Calculated properties

| compound | space group | case | functional | remark | result |
|---|---|---|---|---|---|
| bare (101) surface of anatase TiO$_2$ | - | O atom (bonded to H and C; donating an H bond to O) of intact adsorbed EtCOOH, coverage = 0.86/nm2 | HSE06 ΔSCF on r2SCAN+rVV10 geometries | - | core-level O 1s binding energy (from the vacuum level of the adsorbate-free surface, calibrated to one measured line) 539.01 eV; core-level O 1s binding-energy shift (relative to the substrate's own line) 3.37 eV |
| the aqueous cleavage of the Ge-O bond of Ge(OH)3-OSiH3 (a cluster model of SiGe's oxide) by HF | - | no further explicit waters, etchant at 1 mol/L, associative path | ωB97M-V/SMD//B3LYP-D4 | this method missed its lab check | Gibbs energy of the product complex relative to the separated reactants (25 °C) 4.7 kJ/mol |
| amorphous-phase WO$_3$ | - | reaction W-O + NH3 → W-NH2 + H-O of one molecule with one W-O bond, reactant state with the molecule at the site, one scissile bond of 1.94 Å picked for a low-energy TS, attacked W centre bearing 5 O, departing O bearing 2 W at 105° to the scissile bond | r2SCAN+rVV10 | a learned potential made the glass; other bonds change too; its cells are open ones, with large voids | distance from the attacked W to the leaving O 1.99 Å; distance from the attacked W to the molecule's N 2.24 Å; distance from the molecule's N to the transferred H 1.03 Å; distance from the leaving O to the transferred H 2.66 Å |
| zero-bias junction of FE ZrO$_2$(001) (Pca2_1) with Ti-terminated TiN(111) on both sides | - | 8 cation planes thick, rock-salt TiN strained to fit the film, abrupt single-domain model, polarization counted from cubic fluorite, with 1 O removed for each outermost cation at its top interface, polarized toward the top interface, planes counted from the interface that the polarization points away from | r2SCAN+rVV10 | not checked against measurements; the film became distorted at an interface | density of states at the Fermi level in cation plane 7 0.21 per eV per cation; density of states at the Fermi level in cation plane 8 0.49 per eV per cation |
| AlH(CH3) adsorbed on Al-terminated θ-CuAl2(001) precovered with 9.6 Cl per nm² | - | 1.46 nm² cell | rev-vdW-DF2 | the surface itself rearranges; an adsorbed state may be short-lived; the layer has a lower arrangement that the search missed; may include a further rebuilding of the surface | work function change on adsorption -0.23 eV; highest harmonic wavenumber of the adsorbate 3034 cm-1 |
| pristine W(110) | - | surface W atom (bonded to 10 W, and to C of the adsorbate; level with the adsorbate-free surface's top heavy atom; one of 2 alike) beside the adsorbed product of the step AlMe2* → AlMe* + Me* (earlier: AlMe3 monomer dissociates at its bond to Me), coverage = 0.88/nm2 | r2SCAN ΔSCF on r2SCAN+rVV10 geometries | its lab check passed, but had no case like this; the product may have lower forms | core-level W 4f7/2 binding energy (from the Fermi level, calibrated to one measured line) 31.18 eV; core-level W 4f7/2 binding-energy shift (relative to the substrate's own line) -0.21 eV; initial-state part of the W 4f7/2 shift (relative to the substrate's own line) -0.09 eV; final-state (screening) part of the W 4f7/2 shift (relative to the substrate's own line) -0.12 eV |
| MgZnSe2 | P-4m2 | Mo on Mg's site, an ordered alloy | HSE06 | - | distance from the Mo atom to its nearest neighbour, Se (charge +2) 2.42 Å; displacement of the Mo atom from the lattice site (charge +2) 0.01 Å; distance from the Mo atom to its nearest neighbour, Se (charge 0) 2.57 Å; displacement of the Mo atom from the lattice site (charge 0) 0.02 Å; distance from the Mo atom to its nearest neighbour, Se (charge -1) 2.60 Å; displacement of the Mo atom from the lattice site (charge -1) 0.11 Å |
| aqueous oxidation of the Ge-Ge bond of Ge(OGeH3)(GeH3)2-GeH3 (a cluster model of germanium under its native oxide) by HO2⁻ | - | 3 additional explicit water molecules, 1 M etchant, stepwise oxidation | ωB97M-V/SMD//B3LYP-D4 | this method missed its lab check; ωB97M-V's barriers for Ge and SiGe are far above those from measured etch rates | Gibbs energy barrier at 25 °C (largest rise from the reactants or any minimum reached first) 80.0 kJ/mol; log10 of the Eyring rate per bond in s⁻¹ (25 °C, 1 mol/L of etchant) -1.2; log10 of the second-order Eyring rate constant per bond in L mol⁻¹ s⁻¹ (25 °C, dilute limit) -1.2 |
| gas-phase oxidative addition Ru(acac)2(CO) + SiH2Cl2 → RuH(SiHCl2)(acac)2(CO) | - | acac: acetylacetonate | collision-limit rate theory on PBE0-D3(BJ)//ωB97X-D3(BJ) | the same calculation in ωB97M-V missed its lab check on rates; no saddle was found, and the real rate may be far lower; may be far slower at low pressure; a second search found a slower path, over a saddle; the bond is only partly broken in the product | log10 of an upper bound on the rate constant in cm³ molecule⁻¹ s⁻¹ (100 °C, high-pressure limit) -9.6; log10 of an upper bound on the rate constant in cm³ molecule⁻¹ s⁻¹ (200 °C, high-pressure limit) -9.5; log10 of an upper bound on the rate constant in cm³ molecule⁻¹ s⁻¹ (300 °C, high-pressure limit) -9.5; log10 of an upper bound on the rate constant in cm³ molecule⁻¹ s⁻¹ (400 °C, high-pressure limit) -9.5 |
| Y/W co-doped tetragonal HfO$_2$ (P42/nmc) with 12.5% Y and 6.25% W on the cation sites | - | fully relaxed Hf$_{26}$Y$_4$W$_2$O$_{64}$ supercell, one special quasi-random structure | PBEsol | not checked against measurements; the tetragonal cell is distorted, and is tetragonal only on average | shortest edge of the pseudocubic cell 5.076 Å; middle edge of the pseudocubic cell 5.108 Å; longest edge of the pseudocubic cell 5.185 Å |
| nickel disilicide | Fm-3m | Os solute, element-rich limits at μ$_i$ = μ$_i$(pure element) or where a vacancy formation energy reaches zero, other compounds neglected | optB86b-vdW on r2SCAN geometries | not checked against measurements | equilibrium activation energy of diffusion as an interstitial, from its most stable site (Ni-rich) 4.72 eV; equilibrium activation energy of diffusion as an interstitial, from its most stable site (Si-rich) 5.70 eV |
| polar orthorhombic (Pca21) Hf0.5Zr0.5O2 with Ba on 6.25% of the cation sites and compensating vacancies on 3.12% of the O sites | - | (001) film at 0% biaxial strain, one quasi-random Hf15Zr15Ba2O62 cell, lowest unconstrained path found for polarization reversal in 32 formula units | HSE06 on r2SCAN+rVV10 geometries | not checked against measurements | switching barrier 33.4 meV per formula unit |
| 3R-MoS2 | R3m | Li on Mo's site | DD-RSH-CAM | a charge may not be stable | lowest stable charge -3 e |
| silicon–chlorine bond cleavage by HF in aqueous media on a halogen-etched silicon surface modeled as a Si(SiH$_3$)$_3$–Cl cluster | - | microsolvated by 3 extra waters, 1 mol/L etchant, associative route | DLPNO-CCSD(T)/CBS//B3LYP-D4 plus ωB97M-V/SMD solvation | this method missed its lab check; a lower path may exist | Gibbs energy barrier at 25 °C (largest rise from the reactants or any minimum reached first) 39.0 kJ/mol; log10 of the Eyring rate per bond in s⁻¹ (25 °C, 1 mol/L of etchant) 6.0 |
| hexagonal boron nitride | - | vacant N site, M$_{tot}$ = 1 μ_B at q = 0, M$_{tot}$ = 0 μ_B at q = -1 | HSE06 | such energies were too low in their lab check | vertical emission energy if radiative (electron capture at charge 0) 0.66 eV; vertical photoionization energy (electron release from charge -1) 2.04 eV; vertical emission energy if radiative (hole capture at charge -1) 3.51 eV; vertical photoionization energy (hole release from charge 0) 4.88 eV |
| Fe_Mo with an adjacent Se vacancy in freestanding single-layer 2H-MoSe$_2$ | - | - | r2SCAN+rVV10 | not checked against measurements | binding energy (positive if they attract) (between neutral defects) 1.12 eV |
| bare GaAs(110) | - | surface Ga atom (bonded to 3 As, and to N of the adsorbate; 0.2 Å below the adsorbate-free surface's top heavy atom) beside intact adsorbed SiMe2(NMe2)2, coverage 0.74 per nm² | PBEsol ΔSCF on r2SCAN+rVV10 geometries | its lab check passed, but had no case like this; its calibration, in a metal, may not carry over | core-level Ga 2p3/2 binding energy (from the vacuum level of the adsorbate-free surface, calibrated to one measured line) 1121.74 eV |
| bare Ge(100), with buckled dimers (p(2×2)) | - | Al atom (bonded to 3 C, and to 2 Ge of the surface) of intact adsorbed AlMe3, coverage 0.78 per nm² | r2SCAN+rVV10 | at best metastable, as a reacted form is lower | shortest bond length Al-C 1.95 Å; longest bond length Al-C 2.29 Å; shortest bond length Al-Ge (to the surface) 2.69 Å; longest bond length Al-Ge (to the surface) 2.70 Å; height above the adsorbate-free surface's top heavy atom 1.0 Å |
| α-quartz SiO$_2$(0001) with a silanol number of 9.7 OH/nm² (all geminal) | - | etch step (*O)SiCl3 + HCl(g) + H2O(g) → *OH + H2O(g) + SiCl4(g) (HCl breaking the last Si-O back bond, with H2O as the proton's relay; once the site has reacted with 1 HCl), cell area 1.44 nm² | transition-state theory on rev-vdW-DF2//r2SCAN+rVV10 | r2SCAN+rVV10 missed its lab check on barriers; a higher saddle may lie on the way; a proton is already shared or passed in the adsorbed state | log10 of the rate constant of crossing the barrier in s⁻¹ (from the adsorbed state, 250 °C) 2.4; log10 of the rate constant of crossing the barrier in s⁻¹ (from the adsorbed state, 600 °C) 7.2 |
| oxidation of the In–As bond in In(OH)$_2$(H$_2$O)-AsH$_2$ (a cluster model of InAs) by aqueous H$_2$O$_2$ in the presence of H$_3$O⁺ | - | stepwise oxidation mechanism, with 3 additional explicit waters, etchant as a preformed complex at 1 M | ωB97M-V/SMD//B3LYP-D4 | this method missed its lab check; includes the metal's uptake of water; the metal may hold too few waters | Gibbs energy of the first intermediate relative to the separated reactants (with the bond whole and no new group other than water on the metal after the oxidant has split, 25 °C) -332.9 kJ/mol; Gibbs energy of the second transition state relative to the separated reactants (In-O forms, 25 °C) -315.3 kJ/mol; Gibbs energy of the second intermediate relative to the separated reactants (with the bond whole and a new group other than water on the metal after the oxidant has split, 25 °C) -332.5 kJ/mol |
| substitutional gallium (Ga_Hf) near the interface in an amorphous HfO$_2$-on-InGa$_3$Zn$_2$O$_8$ stack, both layers amorphous | - | 5.8 Å into the amorphous HfO2 from interface 2, at a site bonded to 7 O, Fermi level at the VBM of amorphous InGa3Zn2O8, against α-Ga and hcp Hf | r2SCAN | one site in one model; includes a wider rearrangement of the stack; not checked against measurements | formation energy (charge -1) 7.08 eV |
| 2H-aluminum nitride | - | W substituting for Al, M$_{tot}$ = 3 μ_B at q = 0, M$_{tot}$ = 4 μ_B at q = -1 | HISS | the spin is unsure; this method missed its lab check | transition level above valence band (0/-1) 5.07 eV; transition level below conduction band (0/-1) 1.55 eV |
| pristine Pt(111) | - | O atom (in CO; bonded to C) of the adsorbed product of the step CCTBA → CO* + C11H10Co2O5* (CCTBA dissociates at its Co-C bond), coverage = 0.94/nm2 | r2SCAN+rVV10 | the program warned about the relaxation's electronic state; the product may have lower forms | bond length O-C 1.18 Å; height above the adsorbate-free surface's top heavy atom 2.6 Å |
| SiH2Cl2 adsorbed on Si-terminated C54-TiSi2(111) precovered with 4.4 CH3CH(CH3)O per nm² | - | 1.36 nm² cell | rev-vdW-DF2 | the surface itself rearranges; the layer rearranges into a lower form than its reference; an adsorbed state may be short-lived; the search may have missed a lower arrangement of the layer | longest Cl-Si bond length within the adsorbate 2.06 Å; Si-H bond length within the adsorbate 1.48 Å |